Computed values

* double perovskite Sr2LuNbO6: DFT-r2SCAN shear modulus 84 GPa, E 213 GPa
* Ge3 Mg3 O12 V2 [C2/m]: r²SCAN+U shear modulus 93 GPa, E 237 GPa
* Fe1 Mn15 N20 V4 [P-4]: DFT-r2SCAN shear modulus 56 GPa, E 149 GPa
* Cd2 I6 Sn2 Te1 [P-3m1]: r²SCAN+rVV10 shear modulus 9 GPa, E 24 GPa
* Co1 Ni3 O4 [R-3m]: r²SCAN+U shear modulus 100 GPa, E 259 GPa
* N21 O14 Ti29 [R-3]: DFT-r2SCAN shear modulus 119 GPa, E 290 GPa
* HgMnTe2 [P-4m2]: r²SCAN+rVV10 shear modulus 12 GPa, E 34 GPa
* O6 Ti3 V1 [R-3]: DFT-r2SCAN shear modulus 85 GPa, E 227 GPa
* Fe2 O5 Te1 [P-1]: r²SCAN+U shear modulus 26 GPa, E 67 GPa
* Au3 Cu1 Hf4 [Pmm2]: DFT-PBEsol shear modulus 25 GPa, E 72 GPa
* AgTa2O6 [Pbcn]: DFT-r2SCAN shear modulus 58 GPa, E 151 GPa
* Ca2 Na2 Si1 Te1 [R-3m]: r²SCAN+rVV10 shear modulus 20 GPa, E 49 GPa
* Y2Ti3O9 [Pnma]: DFT-r2SCAN shear modulus 101 GPa, E 256 GPa
* melilite-type Ca2ZnGe2O7: DFT-r2SCAN shear modulus 18 GPa, E 51 GPa
* Ge1 K2 Pt8 [Amm2]: DFT-PBEsol shear modulus 49 GPa, E 133 GPa
* Cl8 Ga3 K1 [P2/c]: r²SCAN+rVV10 shear modulus 7 GPa, E 18 GPa
* As4 Co2 Fe3 [P42/m]: DFT-r2SCAN shear modulus 38 GPa, E 101 GPa
* K6CdAs2Se [R-3m]: r²SCAN+rVV10 shear modulus 8 GPa, E 22 GPa
* Mg2Mo3O8 [P63mc]: r²SCAN+U shear modulus 84 GPa, E 219 GPa
* La3TaN4 [C2/m]: DFT-PBEsol shear modulus 91 GPa, E 228 GPa
* Ag5Nb8O24 [P222]: DFT-r2SCAN shear modulus 61 GPa, E 159 GPa
* Ba8 O24 Sb4 Sn3 [Cmmm]: DFT-r2SCAN shear modulus 82 GPa, E 203 GPa
* CsRb3Ba4Zr4Nb4O24 [P-43m]: DFT-r2SCAN shear modulus 92 GPa, E 229 GPa
* GdScAl2O6 [Pmc21]: DFT-r2SCAN shear modulus 122 GPa, E 308 GPa
* Hg4 Rh1 [Im-3m]: r²SCAN+rVV10 shear modulus 33 GPa, E 87 GPa
* Au5 Ba3 Mg1 [P63/mcm]: DFT-r2SCAN shear modulus 15 GPa, E 39 GPa
* Cl3 Fr1 Ge1 [Pm-3m]: r²SCAN+rVV10 shear modulus 19 GPa, E 47 GPa
* AgMg8Cd7Te16 [P-4]: DFT-r2SCAN shear modulus 10 GPa, E 28 GPa
* Be1 Hg4 Se8 Zn3 [C2]: r²SCAN+rVV10 shear modulus 22 GPa, E 58 GPa
* Al5 I1 Li1 Sb5 [Pmn21]: r²SCAN+rVV10 shear modulus 23 GPa, E 58 GPa
* FeSi-type cobalt monosilicide: DFT-r2SCAN shear modulus 133 GPa, E 337 GPa
* Ac1 Li6 Sb3 [R-3m]: DFT-r2SCAN shear modulus 29 GPa, E 70 GPa